Relaxed structures from a DFT study of Al(iPr-amd)(CH3) adsorbed on Al/Cu-terminated η2-CuAl(001) (axes b < c < a)

They can include metastable forms and reference structures, such as a clean host or a free molecule. Learned potentials proposed many of the starting structures, and made any amorphous part.

A slab (Al73C9Cu66H20N2), relaxed in rev-vdW-DF2 with the first 96 atoms held:
170
Lattice="12.7364 0 0 -3.9308 11.6078 0 0 0 30" pbc="T T F"
Al 2.988 1.012 6
Al 9.356 1.012 6
Cu 0.957 2.48 6.026
Cu 7.325 2.48 6.026
Al 1.677 4.881 6
Al 8.045 4.881 6
Cu -0.354 6.35 6.026
Cu 6.015 6.35 6.026
Al 0.367 8.75 6
Al 6.735 8.75 6
Cu -1.664 10.219 6.026
Cu 4.704 10.219 6.026
Al 0.236 0.08 6.053
Al 6.604 0.08 6.053
Al -1.074 3.949 6.053
Al 5.294 3.949 6.053
Al -2.385 7.819 6.053
Al 3.984 7.819 6.053
Cu 3.058 3.192 7.314
Cu 9.426 3.192 7.314
Cu 1.748 7.061 7.314
Cu 8.116 7.061 7.314
Cu 0.438 10.931 7.314
Cu 6.806 10.931 7.314
Cu 5.284 1.789 7.399
Cu 11.652 1.789 7.399
Cu 3.973 5.659 7.399
Cu 10.341 5.659 7.399
Cu 2.663 9.528 7.399
Cu 9.031 9.528 7.399
Al 0.909 2.464 8.638
Al 7.277 2.464 8.638
Al -0.401 6.334 8.638
Al 5.967 6.334 8.638
Al -1.711 10.203 8.638
Al 4.657 10.203 8.638
Al 3.487 1.181 8.86
Al 9.855 1.181 8.86
Al 2.177 5.05 8.86
Al 8.545 5.05 8.86
Al 0.866 8.919 8.86
Al 7.235 8.919 8.86
Al 4.754 3.767 9.083
Al 11.123 3.767 9.083
Al 3.444 7.636 9.083
Al 9.812 7.636 9.083
Al 2.134 11.505 9.083
Al 8.502 11.505 9.083
Cu 1.69 0.572 10.321
Cu 8.059 0.572 10.321
Cu 0.38 4.442 10.321
Cu 6.748 4.442 10.321
Cu -0.93 8.311 10.321
Cu 5.438 8.311 10.321
Cu 2.605 3.039 10.406
Cu 8.974 3.039 10.406
Cu 1.295 6.908 10.406
Cu 7.663 6.908 10.406
Cu -0.015 10.777 10.406
Cu 6.353 10.777 10.406
Al 3.986 1.35 11.72
Al 10.354 1.35 11.72
Al 0.37 2.282 11.668
Al 6.738 2.282 11.668
Cu 4.707 3.75 11.694
Cu 11.075 3.75 11.694
Al 2.676 5.219 11.72
Al 9.044 5.219 11.72
Al -0.941 6.151 11.668
Al 5.427 6.151 11.668
Cu 3.397 7.62 11.694
Cu 9.765 7.62 11.694
Al 1.366 9.088 11.72
Al 7.734 9.088 11.72
Al -2.251 10.02 11.668
Al 4.117 10.02 11.668
Cu 2.086 11.489 11.694
Cu 8.455 11.489 11.694
Cu 1.75 0.593 12.982
Cu 8.119 0.593 12.982
Cu 0.44 4.462 12.982
Cu 6.808 4.462 12.982
Cu -0.87 8.331 12.982
Cu 5.498 8.331 12.982
Cu 2.666 3.059 13.067
Cu 9.034 3.059 13.067
Cu 1.355 6.928 13.067
Cu 7.723 6.928 13.067
Cu 0.045 10.798 13.067
Cu 6.413 10.798 13.067
Al 4.659 3.734 14.305
Al 11.028 3.734 14.305
Al 3.349 7.604 14.305
Al 9.717 7.604 14.305
Al 2.039 11.473 14.305
Al 8.407 11.473 14.305
Al 0.848 2.442 14.547
Al 7.219 2.434 14.546
Al -0.461 6.314 14.549
Al 5.886 6.295 14.514
Al -1.763 10.182 14.558
Al 4.627 10.205 14.593
Al 3.412 1.165 14.782
Al 9.786 1.191 14.762
Al 2.114 5.029 14.781
Al 8.472 5.032 14.781
Al 0.814 8.896 14.777
Al 7.174 8.863 14.792
Cu 5.428 1.843 16.076
Cu 11.8 1.84 16.076
Cu 4.134 5.709 16.091
Cu 10.489 5.708 16.077
Cu 2.837 9.581 16.122
Cu 9.176 9.573 16.062
Cu 1.196 0.402 16.182
Cu 7.58 0.39 16.201
Cu -0.093 4.28 16.166
Cu 6.279 4.272 16.165
Cu -1.413 8.143 16.173
Cu 4.952 8.178 16.162
Al 2.652 7.355 17.123
Al 1.296 11.227 17.061
Al 7.637 11.208 17.08
Al 3.979 3.497 17.16
Al 10.353 3.502 17.15
Al 9.06 7.383 17.194
Cu 3.299 1.124 17.3
Cu 9.678 1.125 17.268
Al 1.312 2.602 17.324
Al 7.698 2.605 17.309
Cu 2.009 4.984 17.298
Cu 8.387 4.997 17.299
Al 0.002 6.462 17.333
Al 6.41 6.473 17.253
Cu 0.685 8.847 17.28
Cu 7.071 8.845 17.312
Al -1.319 10.33 17.343
Al 5.004 10.35 17.582
H 6.609 0.1 19.3
H 2.954 9.124 19.344
H -3.603 11.297 19.498
Al 6.335 8.665 19.559
N 4.78 10.027 19.661
H 11.976 1.021 19.969
C 3.371 9.793 20.119
H 1.423 10.718 20.093
C 2.476 11.035 20.15
H 8.645 1.147 20.203
C 12.631 0.227 20.358
C 5.619 10.838 20.447
H 5.418 6.396 20.462
N 6.79 10.272 20.593
H 7.166 6.525 20.7
C 6.222 7.093 20.755
H 9.226 9.158 20.842
H 0.727 0.697 20.903
C 9.167 0.572 20.983
H 6.523 0.012 21.073
H 10.048 1.139 21.304
C 7.951 10.86 21.268
H 3.837 8.086 21.401
C 3.325 9.055 21.455
H 2.277 8.873 21.738
C 8.862 9.719 21.718
H 8.488 0.471 21.845
H 6.056 7.378 21.807
H 7.593 11.402 22.162
H 3.791 9.649 22.259
H -3 10.117 22.252
H 8.333 9.021 22.382

A slab (Al73C9Cu66H20N2), relaxed in rev-vdW-DF2 with the first 96 atoms held:
170
Lattice="12.7364 0 0 -3.9308 11.6078 0 0 0 30" pbc="T T F"
Al 2.988 1.012 6
Al 9.356 1.012 6
Cu 0.957 2.48 6.026
Cu 7.325 2.48 6.026
Al 1.677 4.881 6
Al 8.045 4.881 6
Cu -0.354 6.35 6.026
Cu 6.015 6.35 6.026
Al 0.367 8.75 6
Al 6.735 8.75 6
Cu -1.664 10.219 6.026
Cu 4.704 10.219 6.026
Al 0.236 0.08 6.053
Al 6.604 0.08 6.053
Al -1.074 3.949 6.053
Al 5.294 3.949 6.053
Al -2.385 7.819 6.053
Al 3.984 7.819 6.053
Cu 3.058 3.192 7.314
Cu 9.426 3.192 7.314
Cu 1.748 7.061 7.314
Cu 8.116 7.061 7.314
Cu 0.438 10.931 7.314
Cu 6.806 10.931 7.314
Cu 5.284 1.789 7.399
Cu 11.652 1.789 7.399
Cu 3.973 5.659 7.399
Cu 10.341 5.659 7.399
Cu 2.663 9.528 7.399
Cu 9.031 9.528 7.399
Al 0.909 2.464 8.638
Al 7.277 2.464 8.638
Al -0.401 6.334 8.638
Al 5.967 6.334 8.638
Al -1.711 10.203 8.638
Al 4.657 10.203 8.638
Al 3.487 1.181 8.86
Al 9.855 1.181 8.86
Al 2.177 5.05 8.86
Al 8.545 5.05 8.86
Al 0.866 8.919 8.86
Al 7.235 8.919 8.86
Al 4.754 3.767 9.083
Al 11.123 3.767 9.083
Al 3.444 7.636 9.083
Al 9.812 7.636 9.083
Al 2.134 11.505 9.083
Al 8.502 11.505 9.083
Cu 1.69 0.572 10.321
Cu 8.059 0.572 10.321
Cu 0.38 4.442 10.321
Cu 6.748 4.442 10.321
Cu -0.93 8.311 10.321
Cu 5.438 8.311 10.321
Cu 2.605 3.039 10.406
Cu 8.974 3.039 10.406
Cu 1.295 6.908 10.406
Cu 7.663 6.908 10.406
Cu -0.015 10.777 10.406
Cu 6.353 10.777 10.406
Al 3.986 1.35 11.72
Al 10.354 1.35 11.72
Al 0.37 2.282 11.668
Al 6.738 2.282 11.668
Cu 4.707 3.75 11.694
Cu 11.075 3.75 11.694
Al 2.676 5.219 11.72
Al 9.044 5.219 11.72
Al -0.941 6.151 11.668
Al 5.427 6.151 11.668
Cu 3.397 7.62 11.694
Cu 9.765 7.62 11.694
Al 1.366 9.088 11.72
Al 7.734 9.088 11.72
Al -2.251 10.02 11.668
Al 4.117 10.02 11.668
Cu 2.086 11.489 11.694
Cu 8.455 11.489 11.694
Cu 1.75 0.593 12.982
Cu 8.119 0.593 12.982
Cu 0.44 4.462 12.982
Cu 6.808 4.462 12.982
Cu -0.87 8.331 12.982
Cu 5.498 8.331 12.982
Cu 2.666 3.059 13.067
Cu 9.034 3.059 13.067
Cu 1.355 6.928 13.067
Cu 7.723 6.928 13.067
Cu 0.045 10.798 13.067
Cu 6.413 10.798 13.067
Al 4.659 3.734 14.305
Al 11.028 3.734 14.305
Al 3.349 7.604 14.305
Al 9.717 7.604 14.305
Al 2.039 11.473 14.305
Al 8.407 11.473 14.305
Al 0.82 2.436 14.52
Al 7.219 2.42 14.53
Al 5.896 6.331 14.533
Al -1.799 10.17 14.518
Al -0.395 6.336 14.604
Al 4.61 10.186 14.557
Al 8.496 5.034 14.705
Al 3.43 1.161 14.777
Al 9.805 1.17 14.784
Al 2.151 5.001 14.755
Al 0.816 8.943 14.758
Al 7.188 8.896 14.785
Cu 10.476 5.705 15.965
Cu 5.451 1.842 16.088
Cu 11.799 1.91 16.122
Cu -0.077 4.32 16.114
Cu 6.285 4.286 16.097
Cu 4.133 5.729 16.088
Cu -1.363 8.13 16.116
Cu 9.223 9.52 16.122
Cu 2.836 9.57 16.086
Cu 1.227 0.414 16.158
Cu 7.618 0.425 16.203
Cu 4.999 8.155 16.199
Al 7.774 11.256 17.122
Al 1.364 2.639 17.231
Al 3.996 3.531 17.153
Cu 8.398 5.003 17.16
Al 2.637 7.361 17.175
Al -1.242 10.339 17.231
Al 1.39 11.227 17.16
Cu 3.344 1.132 17.29
Cu 9.754 1.201 17.311
Al 7.81 2.666 17.265
Cu 1.98 5.031 17.265
Al 6.51 6.496 17.264
Cu 0.702 8.811 17.27
Cu 7.167 8.84 17.311
Al 5.151 10.366 17.311
Al 10.576 3.715 17.554
Al -0.253 6.382 17.599
Al 9.348 7.345 17.556
C -1.375 6.001 19.342
N 10.829 4.525 19.39
N 10.043 6.851 19.391
H -0.071 2.269 19.473
Al 8.975 5.195 19.466
H -2.603 9.758 19.475
H 10.265 1.842 19.834
H 7.966 8.641 19.84
H 0.719 3.801 19.926
H -1.045 9.021 19.929
C -0.015 3.053 20.25
C -2.083 9.169 20.253
H 0.458 5.695 20.447
H -0.103 7.356 20.448
C 11.326 3.634 20.496
C -0.446 6.315 20.512
C 9.898 7.86 20.498
C 10.361 2.471 20.737
C 8.425 8.198 20.742
H 7.418 3.736 20.91
H 6.855 5.406 20.913
H 9.36 2.806 21.03
C 7.761 4.782 20.972
H 7.833 7.323 21.034
H 0.363 2.574 21.167
H -2.074 9.78 21.169
H -1.382 4.231 21.423
H -2.452 7.403 21.424
H 10.755 1.833 21.543
H -0.882 6.166 21.515
H 8.352 8.943 21.549
H 8.209 4.931 21.969

A slab (Al73C9Cu66H20N2), relaxed in rev-vdW-DF2 with the first 96 atoms held:
170
Lattice="12.7364 0 0 -3.9308 11.6078 0 0 0 30" pbc="T T F"
Al 2.988 1.012 6
Al 9.356 1.012 6
Cu 0.957 2.48 6.026
Cu 7.325 2.48 6.026
Al 1.677 4.881 6
Al 8.045 4.881 6
Cu -0.354 6.35 6.026
Cu 6.015 6.35 6.026
Al 0.367 8.75 6
Al 6.735 8.75 6
Cu -1.664 10.219 6.026
Cu 4.704 10.219 6.026
Al 0.236 0.08 6.053
Al 6.604 0.08 6.053
Al -1.074 3.949 6.053
Al 5.294 3.949 6.053
Al -2.385 7.819 6.053
Al 3.984 7.819 6.053
Cu 3.058 3.192 7.314
Cu 9.426 3.192 7.314
Cu 1.748 7.061 7.314
Cu 8.116 7.061 7.314
Cu 0.438 10.931 7.314
Cu 6.806 10.931 7.314
Cu 5.284 1.789 7.399
Cu 11.652 1.789 7.399
Cu 3.973 5.659 7.399
Cu 10.341 5.659 7.399
Cu 2.663 9.528 7.399
Cu 9.031 9.528 7.399
Al 0.909 2.464 8.638
Al 7.277 2.464 8.638
Al -0.401 6.334 8.638
Al 5.967 6.334 8.638
Al -1.711 10.203 8.638
Al 4.657 10.203 8.638
Al 3.487 1.181 8.86
Al 9.855 1.181 8.86
Al 2.177 5.05 8.86
Al 8.545 5.05 8.86
Al 0.866 8.919 8.86
Al 7.235 8.919 8.86
Al 4.754 3.767 9.083
Al 11.123 3.767 9.083
Al 3.444 7.636 9.083
Al 9.812 7.636 9.083
Al 2.134 11.505 9.083
Al 8.502 11.505 9.083
Cu 1.69 0.572 10.321
Cu 8.059 0.572 10.321
Cu 0.38 4.442 10.321
Cu 6.748 4.442 10.321
Cu -0.93 8.311 10.321
Cu 5.438 8.311 10.321
Cu 2.605 3.039 10.406
Cu 8.974 3.039 10.406
Cu 1.295 6.908 10.406
Cu 7.663 6.908 10.406
Cu -0.015 10.777 10.406
Cu 6.353 10.777 10.406
Al 3.986 1.35 11.72
Al 10.354 1.35 11.72
Al 0.37 2.282 11.668
Al 6.738 2.282 11.668
Cu 4.707 3.75 11.694
Cu 11.075 3.75 11.694
Al 2.676 5.219 11.72
Al 9.044 5.219 11.72
Al -0.941 6.151 11.668
Al 5.427 6.151 11.668
Cu 3.397 7.62 11.694
Cu 9.765 7.62 11.694
Al 1.366 9.088 11.72
Al 7.734 9.088 11.72
Al -2.251 10.02 11.668
Al 4.117 10.02 11.668
Cu 2.086 11.489 11.694
Cu 8.455 11.489 11.694
Cu 1.75 0.593 12.982
Cu 8.119 0.593 12.982
Cu 0.44 4.462 12.982
Cu 6.808 4.462 12.982
Cu -0.87 8.331 12.982
Cu 5.498 8.331 12.982
Cu 2.666 3.059 13.067
Cu 9.034 3.059 13.067
Cu 1.355 6.928 13.067
Cu 7.723 6.928 13.067
Cu 0.045 10.798 13.067
Cu 6.413 10.798 13.067
Al 4.659 3.734 14.305
Al 11.028 3.734 14.305
Al 3.349 7.604 14.305
Al 9.717 7.604 14.305
Al 2.039 11.473 14.305
Al 8.407 11.473 14.305
Al 0.824 2.425 14.503
Al 7.218 2.443 14.547
Al -1.773 10.174 14.537
Al -0.435 6.34 14.584
Al 5.913 6.313 14.557
Al 4.597 10.177 14.551
Al 3.417 1.161 14.779
Al 9.793 1.161 14.786
Al 2.118 4.998 14.795
Al 8.488 5.029 14.776
Al 0.804 8.927 14.758
Al 7.162 8.9 14.786
Cu 5.438 1.833 16.076
Cu 11.819 1.844 16.092
Cu -0.099 4.316 16.139
Cu 4.116 5.706 16.064
Cu 10.507 5.71 16.105
Cu 2.815 9.566 16.079
Cu 9.181 9.582 16.075
Cu 1.223 0.41 16.167
Cu 7.59 0.406 16.169
Cu 6.269 4.277 16.174
Cu -1.404 8.129 16.194
Cu 4.95 8.139 16.192
Al 10.338 3.492 17.114
Al 8.994 7.363 17.085
Al 1.371 11.229 17.149
Al 7.722 11.233 17.144
Al 1.382 2.635 17.217
Al 4.015 3.516 17.186
Al 2.627 7.346 17.162
Cu 3.34 1.13 17.294
Cu 9.693 1.12 17.308
Al 7.687 2.595 17.33
Cu 2.006 4.989 17.326
Cu 8.368 4.986 17.284
Al 6.36 6.463 17.348
Cu 0.699 8.837 17.262
Cu 7.056 8.861 17.305
Al 5.061 10.339 17.336
Al -1.27 10.35 17.279
Al -0.092 6.448 17.567
H -2.248 8.135 19.303
H 0.442 1.559 19.375
Al 1.395 5.009 19.618
N -0.297 6.227 19.64
H 9.717 5.79 19.791
H 0.272 8.201 19.76
C -1.012 5.135 20.157
H 11.097 2.507 20.301
N -0.238 4.083 20.264
C -0.411 7.553 20.344
C -1.79 8.212 20.302
C 0.348 1.712 20.462
H 9.837 4.171 20.522
C 10.273 5.179 20.514
H -1.677 9.285 20.522
C -0.684 2.783 20.789
H 0.045 0.748 20.898
H 1.339 1.979 20.863
H 3.415 4.278 20.987
H 3.307 6.041 21.027
H -2.486 7.794 21.043
C 2.707 5.118 21.09
H 10.136 5.618 21.516
H 1.155 7.139 21.813
C 0.11 7.471 21.778
H 2.261 5.062 22.095
H 0.049 8.463 22.248
C -0.888 2.88 22.306
H -0.494 6.777 22.387
H 11.097 3.633 22.577
H 11.516 1.91 22.7
H 0.061 3.147 22.796

A slab (Al73C9Cu66H20N2), relaxed in rev-vdW-DF2 with the first 96 atoms held:
170
Lattice="12.7364 0 0 -3.9308 11.6078 0 0 0 30" pbc="T T F"
Al 2.988 1.012 6
Al 9.356 1.012 6
Cu 0.957 2.48 6.026
Cu 7.325 2.48 6.026
Al 1.677 4.881 6
Al 8.045 4.881 6
Cu -0.354 6.35 6.026
Cu 6.015 6.35 6.026
Al 0.367 8.75 6
Al 6.735 8.75 6
Cu -1.664 10.219 6.026
Cu 4.704 10.219 6.026
Al 0.236 0.08 6.053
Al 6.604 0.08 6.053
Al -1.074 3.949 6.053
Al 5.294 3.949 6.053
Al -2.385 7.819 6.053
Al 3.984 7.819 6.053
Cu 3.058 3.192 7.314
Cu 9.426 3.192 7.314
Cu 1.748 7.061 7.314
Cu 8.116 7.061 7.314
Cu 0.438 10.931 7.314
Cu 6.806 10.931 7.314
Cu 5.284 1.789 7.399
Cu 11.652 1.789 7.399
Cu 3.973 5.659 7.399
Cu 10.341 5.659 7.399
Cu 2.663 9.528 7.399
Cu 9.031 9.528 7.399
Al 0.909 2.464 8.638
Al 7.277 2.464 8.638
Al -0.401 6.334 8.638
Al 5.967 6.334 8.638
Al -1.711 10.203 8.638
Al 4.657 10.203 8.638
Al 3.487 1.181 8.86
Al 9.855 1.181 8.86
Al 2.177 5.05 8.86
Al 8.545 5.05 8.86
Al 0.866 8.919 8.86
Al 7.235 8.919 8.86
Al 4.754 3.767 9.083
Al 11.123 3.767 9.083
Al 3.444 7.636 9.083
Al 9.812 7.636 9.083
Al 2.134 11.505 9.083
Al 8.502 11.505 9.083
Cu 1.69 0.572 10.321
Cu 8.059 0.572 10.321
Cu 0.38 4.442 10.321
Cu 6.748 4.442 10.321
Cu -0.93 8.311 10.321
Cu 5.438 8.311 10.321
Cu 2.605 3.039 10.406
Cu 8.974 3.039 10.406
Cu 1.295 6.908 10.406
Cu 7.663 6.908 10.406
Cu -0.015 10.777 10.406
Cu 6.353 10.777 10.406
Al 3.986 1.35 11.72
Al 10.354 1.35 11.72
Al 0.37 2.282 11.668
Al 6.738 2.282 11.668
Cu 4.707 3.75 11.694
Cu 11.075 3.75 11.694
Al 2.676 5.219 11.72
Al 9.044 5.219 11.72
Al -0.941 6.151 11.668
Al 5.427 6.151 11.668
Cu 3.397 7.62 11.694
Cu 9.765 7.62 11.694
Al 1.366 9.088 11.72
Al 7.734 9.088 11.72
Al -2.251 10.02 11.668
Al 4.117 10.02 11.668
Cu 2.086 11.489 11.694
Cu 8.455 11.489 11.694
Cu 1.75 0.593 12.982
Cu 8.119 0.593 12.982
Cu 0.44 4.462 12.982
Cu 6.808 4.462 12.982
Cu -0.87 8.331 12.982
Cu 5.498 8.331 12.982
Cu 2.666 3.059 13.067
Cu 9.034 3.059 13.067
Cu 1.355 6.928 13.067
Cu 7.723 6.928 13.067
Cu 0.045 10.798 13.067
Cu 6.413 10.798 13.067
Al 4.659 3.734 14.305
Al 11.028 3.734 14.305
Al 3.349 7.604 14.305
Al 9.717 7.604 14.305
Al 2.039 11.473 14.305
Al 8.407 11.473 14.305
Al 7.205 2.461 14.534
Al -0.476 6.312 14.541
Al -1.785 10.175 14.537
Al 4.599 10.16 14.534
Al 0.902 2.462 14.58
Al 5.923 6.317 14.563
Al 9.796 1.162 14.727
Al 3.462 1.131 14.754
Al 8.502 5.022 14.774
Al 2.126 5.073 14.759
Al 0.809 8.902 14.779
Al 7.181 8.912 14.777
Cu 11.789 1.831 15.951
Cu 1.243 0.441 16.096
Cu 7.608 0.421 16.116
Cu 5.444 1.854 16.088
Cu -0.053 4.273 16.097
Cu 10.529 5.644 16.119
Cu 4.142 5.703 16.088
Cu 2.826 9.584 16.089
Cu 9.17 9.651 16.111
Cu 6.297 4.279 16.201
Cu -1.401 8.15 16.168
Cu 4.986 8.168 16.201
Al 2.677 7.357 17.144
Al 9.052 7.38 17.067
Al 1.366 11.261 17.145
Cu 9.734 1.146 17.21
Al 3.932 3.486 17.16
Cu 3.293 1.147 17.264
Al 7.826 2.626 17.267
Cu 2.001 4.954 17.273
Cu 8.46 4.965 17.282
Al 0.027 6.455 17.303
Al 6.441 6.494 17.317
Cu 0.709 8.866 17.291
Cu 7.116 8.942 17.294
Al -1.286 10.37 17.287
Al 5.191 10.413 17.278
Al 1.07 2.518 17.515
Al 10.708 3.467 17.57
Al 7.982 11.469 17.57
C 0.027 2.146 19.295
H 10.13 5.426 19.258
H 9.373 9.667 19.279
N 12.233 0.679 19.402
N 11.474 3.009 19.432
Al 10.382 1.376 19.523
H 2.073 1.97 19.976
H 7.77 9.629 20.055
H -0.402 4.776 20.22
C 8.818 9.948 20.186
C 1.142 2.469 20.295
H 1.357 3.548 20.26
C 10.201 4.979 20.26
C -1.276 4.13 20.436
H 9.291 4.38 20.432
H 1.19 0.076 20.515
C -3.816 11.44 20.487
H 8.173 1.628 20.78
C 9.068 1.005 20.947
H 4.804 11.563 20.879
H 10.204 5.805 20.988
H 9.241 9.377 21.027
H 0.969 2.182 21.341
C 12.246 0.073 21.875
C -1.235 3.715 21.914
H 7.326 11.203 21.949
H 9.419 1.181 21.974
H 12.122 1.134 22.116
H 10.643 3.071 22.156
H -0.315 3.207 22.213
H -1.318 4.62 22.534
H -3.775 11.231 22.644
